| compound | space group | case | theory | remark | electronic density of states near the Fermi level (within about 0.4 eV) [states/eV per atom] |
|---|---|---|---|---|---|
| Ti₄Ni₄Ge₂PtSi | Pm | - | r²SCAN | - | 0.675 |
| HfZr₂N₃ | P3̄m1 | Zr-site Pb, 1 of 8 replaced | PW91 | - | 0.293 |
| TaNbMoP₃ | Amm2 | - | GGA-PBEsol | - | 0.349 |
| Nb₃Cl₈ | P3̄m1 | - | PBE+D3(BJ) | doubtful | 0.251 |